Crystal; Space group; Method; Density [g/cm³]; Energy above competing phases [meV/atom]; Cohesive energy [eV/atom]
CaHf(BO3)2; #176; r2SCAN; 4.90; 17; 6.97